Simulation summary

Within RPBE//rev-vdW-DF2, SiCl3F(ads) → SiCl3(ads) + F(ads) on CoSi2(110) with mixed Co/Si termination (remark: the path may rise further; only an estimate, as no saddle converged) is found to have a transition-state level on the energy profile, with the gas-phase reactant as zero of 1.14 eV. the reaction Rh(EtCp)(chd)* → Rh(cyclo[CH2CHCHCHCHCH])(EtCp)* + H* on Rh(111) precovered with 7.6 CO per nm² (1.57 nm² cell, chd: 1,3-cyclohexadiene) was studied in r2SCAN+rVV10//rev-vdW-DF2 (remark: the same calculation in rev-vdW-DF2 missed its lab check on clean surfaces' barriers; any barrier to entering the layer is left out; the slab's lower magnetic state isn't used), where its transition-state level on the energy profile, with the gas-phase reactant as zero equals -1.74 eV. the elementary step N2H4* ⟶ NH2NH* + H* on a Ru(0001) surface precovered with hexafluoroacetylacetonate at 1.3 nm⁻² (1.59 nm² cell, hfac: hexafluoroacetylacetonate) was studied in rev-vdW-DF2 (remark: this method missed its lab check on clean surfaces' barriers; any barrier to entering the layer is left out), where its transition-state level on the energy profile, with the gas-phase reactant as zero equals -1.29 eV. the transfer of one hydrogen atom from AlH(CH3)2* to the surface, leaving Al(CH3)2*, on RhAl(110) (Al/Rh-terminated, 7.9 preadsorbed CH3/nm²) (lateral cell area: 1.01 nm²) was studied in RPBE//rev-vdW-DF2 (remark: the surface itself rearranges; the layer rearranges into a higher form than its reference, and a lower one may exist; any barrier to entering the layer is left out), where its transition-state level on the energy profile, with the gas-phase reactant as zero equals 1.26 eV.